Computed values

O4 Ti1 Zn2 (No. 95) by HSE06 with spin-orbit coupling where it matters, at 300 K → electron density-of-states effective mass (HSE06) 1.68 m_0
Ba4 Lu6 O13 (No. 45) by HSE06 with spin-orbit coupling where it matters, at 300 K → electron density-of-states effective mass (HSE06) 0.49 m_0
PrLuO3 perovskite by HSE06 with spin-orbit coupling where it matters, at 300 K (remark: without spin-orbit coupling) → electron density-of-states effective mass (HSE06) 0.64 m_0
spinel MgGa2O4 (Fd-3m) by HSE06 with spin-orbit coupling where it matters, at 300 K → electron density-of-states effective mass (HSE06) 0.31 m_0
Sr2ZnUO6 (P21/c) by HSE06 with spin-orbit coupling where it matters, at 300 K → electron density-of-states effective mass (HSE06) 38.16 m_0
wurtzite-derived Mg2SbN3 by HSE06 with spin-orbit coupling where it matters, at 300 K → electron density-of-states effective mass (HSE06) 0.25 m_0
In1 Lu1 O3 (No. 185) by HSE06 with spin-orbit coupling where it matters, at 300 K → electron density-of-states effective mass (HSE06) 0.36 m_0
Y3ScO6 (R-3) by HSE06 with spin-orbit coupling where it matters, at 300 K → electron density-of-states effective mass (HSE06) 0.52 m_0
ordered Hg0.25Cd0.75O (No. 31) by HSE06 with spin-orbit coupling where it matters, at 300 K → electron density-of-states effective mass (HSE06) 0.12 m_0
Sc2TiO5 (Cmcm) by HSE06 with spin-orbit coupling where it matters, at 300 K → electron density-of-states effective mass (HSE06) 9.86 m_0
Ga1 Gd3 O6 (No. 36), carriers: electrons by HSE06 with spin-orbit coupling where it matters, at 300 K (remark: without spin-orbit coupling) → electron density-of-states effective mass (HSE06) 0.45 m_0